First-principles data

Calculations on BiO₁₀P₂Sb (space group P1̄, triclinic) with r²SCAN (remark: doubtful: it includes the strain energy of another functional's geometry) yield a heat of formation of -1.79 eV per atom.
With r²SCAN+rVV10, we obtain for a two-dimensional structure of SSeSn (space group P3m1, trigonal) (5-layer stack) (remark: doubtful) a VBM depth below vacuum of 6.53 eV.